Computed values

When electrons in ScSnNbO$_{6}$ (P4$_{2}$nm) is calculated with HSE06 with spin–orbit coupling, the Seebeck coefficient S at T = 600 K and doping concentration 1e+18 cm⁻³ is -620 uV/K, the Seebeck coefficient S at T = 600 K and doping concentration 1e+19 cm⁻³ is -423 uV/K, the Seebeck coefficient S at T = 600 K and doping concentration 1e+20 cm⁻³ is -232 uV/K and the Seebeck coefficient S at T = 600 K and doping concentration 1e+21 cm⁻³ is -88 uV/K.
When holes in LaTiTaO6 (C2) is calculated with HSE06 with spin–orbit coupling, the Seebeck coefficient S at T = 600 K and doping concentration 1e+18 cm⁻³ is 789 uV/K, the Seebeck coefficient S at T = 600 K and doping concentration 1e+19 cm⁻³ is 591 uV/K, the Seebeck coefficient S at T = 600 K and doping concentration 1e+20 cm⁻³ is 394 uV/K and the Seebeck coefficient S at T = 600 K and doping concentration 1e+21 cm⁻³ is 208 uV/K.
When holes in Y$_{4}$C$_{7}$ (P2$_{1}$/c) is calculated with r2SCAN with spin–orbit coupling (remark: The undoped crystal's own electrons and holes change the coefficient by 10 μV/K or more up to 10¹⁹ per cm³ at 900 K, and the second set's often at heavier doping and lower temperature too. Those values hang on the gap, and on giving electrons and holes the same relaxation time. r2SCAN usually makes a gap too narrow. HSE06 gives these bands a gap of 1.19 eV), the Seebeck coefficient S at T = 600 K and doping concentration 1e+18 cm⁻³ is 610 uV/K, the Seebeck coefficient S at T = 600 K and doping concentration 1e+19 cm⁻³ is 417 uV/K, the Seebeck coefficient S at T = 600 K and doping concentration 1e+20 cm⁻³ is 234 uV/K and the Seebeck coefficient S at T = 600 K and doping concentration 1e+21 cm⁻³ is 98 uV/K.
We ran HSE06 on electrons in ErAgGe (P$\bar{6}$2m) and found that its Seebeck coefficient S at T = 600 K and doping concentration 1e+18 cm⁻³ is -18 uV/K, its Seebeck coefficient S at T = 600 K and doping concentration 1e+19 cm⁻³ is -19 uV/K, its Seebeck coefficient S at T = 600 K and doping concentration 1e+20 cm⁻³ is -24 uV/K and its Seebeck coefficient S at T = 600 K and doping concentration 1e+21 cm⁻³ is -30 uV/K.
We ran r2SCAN with spin–orbit coupling on holes in CsSmS$_{2}$ (P6$_{3}$/mmc) and found that its Seebeck coefficient S at T = 600 K and doping concentration 1e+18 cm⁻³ is 691 uV/K, its Seebeck coefficient S at T = 600 K and doping concentration 1e+19 cm⁻³ is 494 uV/K, its Seebeck coefficient S at T = 600 K and doping concentration 1e+20 cm⁻³ is 300 uV/K and its Seebeck coefficient S at T = 600 K and doping concentration 1e+21 cm⁻³ is 139 uV/K.
When electrons in Al3BN4 (Cm) is calculated with HSE06 with spin–orbit coupling, the Seebeck coefficient S at T = 600 K and doping concentration 1e+18 cm⁻³ is -554 uV/K, the Seebeck coefficient S at T = 600 K and doping concentration 1e+19 cm⁻³ is -360 uV/K, the Seebeck coefficient S at T = 600 K and doping concentration 1e+20 cm⁻³ is -193 uV/K and the Seebeck coefficient S at T = 600 K and doping concentration 1e+21 cm⁻³ is -81 uV/K.
When electrons in MgTiTeO$_{6}$ (P$\bar{3}$1c) is calculated with r2SCAN with spin–orbit coupling, the Seebeck coefficient S at T = 600 K and doping concentration 1e+18 cm⁻³ is -642 uV/K, the Seebeck coefficient S at T = 600 K and doping concentration 1e+19 cm⁻³ is -444 uV/K, the Seebeck coefficient S at T = 600 K and doping concentration 1e+20 cm⁻³ is -254 uV/K and the Seebeck coefficient S at T = 600 K and doping concentration 1e+21 cm⁻³ is -108 uV/K.
When electrons in Ba$_{4}$Zr$_{3}$TiO$_{12}$ (I4mm) is calculated with r2SCAN with spin–orbit coupling, the Seebeck coefficient S at T = 600 K and doping concentration 1e+18 cm⁻³ is -684 uV/K, the Seebeck coefficient S at T = 600 K and doping concentration 1e+19 cm⁻³ is -486 uV/K, the Seebeck coefficient S at T = 600 K and doping concentration 1e+20 cm⁻³ is -295 uV/K and the Seebeck coefficient S at T = 600 K and doping concentration 1e+21 cm⁻³ is -128 uV/K.